Q: What does r2SCAN give for Rb2TiAs2O8 (Pnma)?
A: The enthalpy of formation is -2.0 eV atom⁻¹.

Q: What does r2SCAN give for KCd2Zn2P3 (R-3m)?
A: The enthalpy of formation is -0.3 eV atom⁻¹.

Q: What does r2SCAN+rVV10 give for ZnHf$_{4}$N$_{2}$ (R$\bar{3}$m, No. 166)?
A: The enthalpy of formation is -1.2 eV atom⁻¹.

Q: What does HSE06 give for ThCa$_{6}$O$_{8}$ (Fm$\bar{3}$m, No. 225)?
A: The enthalpy of formation is -3.1 eV atom⁻¹.

Task: estimate the r2SCAN result for natrite (Na$_{2}$CO$_{3}$).
Answer: enthalpy of formation -1.9 eV atom⁻¹
As measured, it has a formation enthalpy of -1.9531 eV/atom (298.15 K).

Q: What does r2SCAN give for Zr6PtSb2 (P-62m)?
A: The enthalpy of formation is -0.8 eV atom⁻¹.

Task: estimate the B3LYP result for AlBi15La16O48 (#146).
Answer: enthalpy of formation -2.5 eV atom⁻¹

Task: estimate the r2SCAN result for Ag$_{4}$K$_{2}$S$_{3}$ (C2/m, No. 12).
Answer: enthalpy of formation -0.6 eV atom⁻¹

Q: What does r2SCAN give for Ti2SiAsTe2 (P-4m2)?
A: The enthalpy of formation is -0.7 eV atom⁻¹.

Task: estimate the r2SCAN result for Ca2Pd2Pt2P3 (I-4m2).
Answer: enthalpy of formation -1.1 eV atom⁻¹

Task: estimate the r2SCAN result for Ba$_{3}$SeO$_{6}$ (C2/m, No. 12).
Answer: enthalpy of formation -2.2 eV atom⁻¹

Task: estimate the B3LYP result for cubic TiPbO$_{3}$ (Pm$\bar{3}$m, No. 221).
Answer: enthalpy of formation -2.5 eV atom⁻¹
Experimentally, TiPbO3 (macedonite, P4mm) has a formation enthalpy of -1198.7 kJ/mol (298.15 K).

Task: estimate the r2SCAN result for NiMoTi$_{3}$ (Cmcm, No. 63).
Answer: enthalpy of formation -0.2 eV atom⁻¹

Q: What does r2SCAN give for Pt$_{7}$Li (Fm$\bar{3}$m, No. 225)?
A: The enthalpy of formation is -0.3 eV atom⁻¹.

Task: estimate the vdW-DF3-opt2 result for CsSbCl$_{4}$ (P2/c, No. 13).
Answer: enthalpy of formation -1.5 eV atom⁻¹

Task: estimate the r2SCAN result for Sc$_{24}$Ge$_{8}$ON$_{16}$ (P$\bar{6}$m2, No. 187) (nonmagnetic calculation).
Answer: enthalpy of formation -1.7 eV atom⁻¹

Q: What does r2SCAN+rVV10 give for Au$_{2}$BaSiSe$_{4}$ (C222$_{1}$, No. 20)?
A: The enthalpy of formation is -0.9 eV atom⁻¹.

Q: What does r2SCAN+rVV10 give for CrGe3S8F48 (C2/m)?
A: The enthalpy of formation is -2.1 eV atom⁻¹.

Q: What does r2SCANh give for CdBe15Se8S8 (Fmm2)?
A: The enthalpy of formation is -1.1 eV atom⁻¹.

Q: What does r2SCAN give for Mo$_{12}$GaGd$_{7}$O$_{48}$ (Cm, No. 8)?
A: The enthalpy of formation is -2.6 eV atom⁻¹.

Task: estimate the r2SCAN result for tellurobismuthite (Bi$_{2}$Te$_{3}$).
Answer: enthalpy of formation -0.3 eV atom⁻¹
As measured, it has a formation enthalpy of -77.4 kJ/mol (298 K).

Task: estimate the r2SCAN result for Re$_{11}$Ta$_{4}$Ti (Pm$\bar{3}$m, No. 221).
Answer: enthalpy of formation -0.2 eV atom⁻¹

Task: estimate the r2SCAN+D4 result for La$_{2}$O$_{2}$Se (P$\bar{3}$m1, No. 164).
Answer: enthalpy of formation -3.4 eV atom⁻¹

Task: estimate the r2SCAN+U result for Mo$_{16}$SnMg$_{7}$O$_{32}$ (I$\bar{4}$2m, No. 121).
Answer: enthalpy of formation -2.2 eV atom⁻¹